Compound; Case; Functional; Remark; Core-level Ge 3d5/2 binding energy (from the vacuum level of the adsorbate-free surface, calibrated to one measured line) [eV]; Core-level Ge 3d5/2 binding-energy shift (relative to the substrate's own line) [eV]
dimerized Ge(100) (2×1) fully covered by OH/H pairs, one per dimer, with the OH groups in line along one side of the row; "surface Ge atom (bonded to O and 2 Ge, and to O of the adsorbate; 1.6 Å below the adsorbate-free surface's top heavy atom) beside reacted N2O (split into N2 (with no bond to the surface) and O (on Ge)), areal coverage of 0.78 per square nanometer"; HSE06 ΔSCF on r²SCAN+rVV10 geometries; "a 3p hole stands in for the 3d one; other products may be lower"; 34.88; 0.93